Computed values

Formula & Symmetry & System & Functional & Remark & Result \\
\hline
LaY$_{4}$Al$_{5}$ & #123 & - & r2SCAN+SOC & - & density of states within about 0.4 eV of the Fermi level 0.415 states/eV per atom \\
TiSi2NbC4 & P3m1 & neutral Nb-on-Ti antisite, 32-atom cell & HSE06 & - & density of states within about 0.4 eV of the Fermi level 0.235 states/eV per atom \\
Ca$_{5}$RhPd$_{4}$(101) & #123 & 10.3-Å-thick slab & HSE06 & - & computed band gap 0.0 eV \\
Cs$_{2}$LiMnH$_{6}$ & #164 & O-for-H substitution (OH), 8.33% O doping & r2SCAN & - & net spin moment of the cell 5 μB; largest spin moment on one atom 2.786 μB \\
PuOs$_{2}$Si$_{2}$(100) & #139 & 4.1-Å-thick slab & PBEsol & - & surface energy 2.4 J/m2 \\
Ti$_{2}$MoAl$_{5}$ & #123 & neutral Mo vacancy (VMo), 32-atom cell, chemical potentials of the pure elements & LDA & doubtful: it includes the strain energy of another functional's geometry & defect formation energy 0.7 eV \\
SrAl & - & (10-10)-oriented film, thickness ~12 Å, Zn replacing the outermost Al atoms & PBEsol & - & work function 2.7 eV \\
AlB$_{6}$N$_{7}$ & #5 & neutral Al vacancy (VAl), supercell of 56 atoms & r2SCAN+D3(BJ) & - & computed widest gap near the Fermi level 3.159 eV; computed gap between filled and empty levels 1.194 eV \\
Y$_{2}$Ag$_{2}$ZrTiS$_{8}$ & #12 & - & vdW-DF & - & hole mass (harmonic mean over directions) 0.376 m_e \\
K2ThF6 & P-62m & neutral F vacancy (10-fold site), 27-atom cell & DD-RSH-CAM & - & computed widest gap near the Fermi level 8.125 eV; computed gap between filled and empty levels 4.016 eV; net spin moment of the cell 1 μB; largest spin moment on one atom 0.151 μB \\
SrCaHgP$_{2}$ & #36 & - & HSE06 & - & volume 25 Å³/atom \\
MoMn$_{2}$Al(110) & #123 & 6.2-Å-thick slab & r2SCAN & doubtful & density of states within about 0.2 eV of the Fermi level 0.673 states/eV per atom; spin polarisation near the Fermi level 2.37 %; largest spin moment on one atom 3.788 μB \\
HfV$_{8}$W$_{3}$ & #156 & neutral W vacancy (Vac$_{W}$) (next to 3 Hf, 12 V and 1 W), 36-atom cell, chemical potentials of the pure elements & PET-OMat-S (machine-learned potential) & - & defect formation energy 4.7 eV \\
NbWCr$_{2}$ & #123 & Mo-for-W substitution (MoW), substituted fraction x = 1/8 & SG4 & - & density of states within about 0.4 eV of the Fermi level 0.651 states/eV per atom \\
ScHfAg$_{4}$(101) & #123 & 13.0-Å-thick slab & LDA (VWN) & - & computed band gap 0.0 eV \\
TaN & P-62m & Ag substituting for Ta (3-fold site), 1 in 18 & r2SCAN+SOC & doubtful: it includes the strain energy of another functional's geometry & substitution energy 5.2 eV \\